First-principles data

Calculations on the reaction SiH3(NSi2H6) → SiH3* + NSi2H6* at a full inhibitor layer of aniline (bound by aniline → C6H6N* + ½ H2; 5.4 per nm²) on clean Cu(111) surface (1.48 nm² cell) with optB88-vdW//r²SCAN+rVV10 (remark: not checked against measurements; the top may be a constrained point on the way into the layer) yield an energy of the transition state with respect to the separated reactants of 5.24 eV and an increase in TS energy caused by the inhibitor, relative to the uninhibited surface, each at its best site of 4.66 eV. Calculations on the reaction HfCl4 → HfCl3* + Cl* at a full inhibitor layer of phenylphosphonic acid (bound by PhPO3H2 + OH* → PC6H5O3* + H* + H2O; 3.3 per nm²), less one molecule per cell, on amorphous HfO2 with 6.7 OH per 100 Å² of surface (1.19 nm² cell) with ωB97M-V//r²SCAN+rVV10 (remark: not checked against measurements; one patch of a glass that a learned potential made) yield an energy of the transition state with respect to the separated reactants of -0.81 eV, an activation barrier relative to the adsorbed state of 0.99 eV and an increase in TS energy caused by the inhibitor, relative to the uninhibited surface, each at its best site of 1.74 eV. With rev-vdW-DF2//r²SCAN+rVV10, we obtain for the reaction CoCp2 → C10H9Co* + H* (by C-H scission; CoCp2 = bis(cyclopentadienyl)cobalt) at a full inhibitor layer of bis(dimethylamino)dimethylsilane (bound by SiMe2(NMe2)2 → SiC6H17N2* + ½ H2; 1.9 per nm²) on clean Ru(0001) surface (1.57 nm² cell) (remark: not checked against measurements; the inhibitors move aside, over an unknown barrier) an energy of the transition state with respect to the separated reactants of 0.52 eV, an activation barrier relative to the adsorbed state of 1.16 eV, an increase in TS energy caused by the inhibitor, relative to the uninhibited surface, each at its best site of 1.96 eV and a reaction energy from the separated reactants to the adsorbed products of -0.40 eV. Calculations on the reaction WF6 → WF5* + F* at a full inhibitor layer of acetylacetone (enol) (bound by Hacac → C5H7O2* + ½ H2; 2.7 per nm²), less one molecule per cell, on clean W(110) surface (1.48 nm² cell) with optB88-vdW//r²SCAN+rVV10 (remark: not checked against measurements; an unconfirmed saddle) yield an energy of the transition state with respect to the separated reactants of -2.18 eV, an activation barrier relative to the adsorbed state of 0.03 eV and an increase in TS energy caused by the inhibitor, relative to the uninhibited surface, each at its best site of -0.53 eV. With optB88-vdW//r²SCAN+rVV10, we obtain for the reaction C4H7O* + H2O → butanal + OH* at a full inhibitor layer of butanal (bound by butanal → C4H7O* + ½ H2; 5.6 per nm²) on bare TiN(100) (1.78 nm² cell) (remark: r2SCAN+rVV10 missed its lab check on layers' densities and losses) an energy of the transition state with respect to the separated reactants of -0.38 eV and a ΔE_rxn (separated reactants → separated products, surface annealed) of -0.11 eV. With rev-vdW-DF2//r²SCAN+rVV10, we obtain for the reaction O-H* + SiH2I2 → O-SiHI2* + H2 at a full inhibitor layer of (dimethylamino)trimethylsilane (bound by SiMe3(NMe2) + H* → SiC3H9* + C2H7N; 2.8 per nm²) on amorphous SiO2 with 4.1 OH per nm² (1.45 nm² cell) (remark: not checked against measurements; one patch of a glass that a learned potential made; the slab has a lower form) an energy of the transition state with respect to the separated reactants of 1.96 eV, an activation barrier relative to the adsorbed state of 2.35 eV, an increase in TS energy caused by the inhibitor, relative to the uninhibited surface, each at its best site of 1.26 eV, a reaction energy from the separated reactants to the adsorbed products of -0.24 eV and a reaction energy including product desorption, relative to the separated reactants of -0.24 eV.